Simulation summary

| Formula | Symmetry | Case | Theory | E_vac − EF [eV] |
|---|---|---|---|---|
| Co6Si2B | #189 | (11-20) surface, outermost layer Co, subsurface 2 Co | DFT-r2SCAN | 4.6 |
| Cu6Zn3Sn3Se4S8 | #8 | (2 0 -1) surface, outermost layer Cu2SeS (out of Cu6Se4S2), subsurface Zn3Sn3S6 | DFT-r2SCAN | 5.4 |
| Li2AgGe | #166 | (10-14) surface, outermost layer 2 Li, subsurface AgGe | DFT-r2SCAN | 2.8 |
| Sr3Ca3Au4 | #38 | (0 1 0) surface, outermost layer a half layer of Ca, subsurface Sr | DFT-r2SCAN | 2.7 |
| La8Cu3O16 | #1 | (0 1 0) surface, outermost layer O, subsurface LaO | DFT-r2SCAN | 3.6 |
| Ni3Tl2S2 | #166 | (0001) surface, outermost layer a half layer of Tl, subsurface S | DFT-r2SCAN | 4.4 |
| Ir3Si4 | #62 | (1 0 0) surface, outermost layer a half layer of Si, subsurface Si and Ir | DFT-r2SCAN | 4.9 |
| Sr2Pt3ZnGe4 | P-4m2 | (100) surface, ending in SrPtZnGe2 over SrPt2Ge2 | DFT-r2SCAN | 3.9 |
| Co3Sn2S2 | #166 | (0001) surface, outermost layer Sn, subsurface S | DFT-r2SCAN | 4.7 |
| Y4MgZn3 | #47 | (0 1 0) surface, outermost layer Y2Zn2, subsurface Y2MgZn | DFT-r2SCAN | 3.4 |
| TlCu4S3 | #123 | (1 0 1) surface, outermost layer a half layer of Tl, subsurface Cu | DFT-r2SCAN | 4.6 |
| Sr3Mg4In4 | #71 | (0 0 1) surface, outermost layer Sr, subsurface 2 Mg | DFT-r2SCAN | 2.6 |
| Fe10Si | C2/m | (51-1) surface, ending in Fe10Si over Fe10Si | DFT-r2SCAN | 4.8 |
| Co7Al12 | #2 | (0 1 0) surface, outermost layer Al, subsurface Al and Co | DFT-r2SCAN | 4.5 |
| YRuGa3 | #221 | (1 0 0) surface, outermost layer 4 Ga, subsurface YRu2 | DFT-r2SCAN | 3.9 |
| L12 ZrRh3 | - | (1 1 0) surface, outermost layer 2 Rh, subsurface ZrRh | DFT-r2SCAN | 4.4 |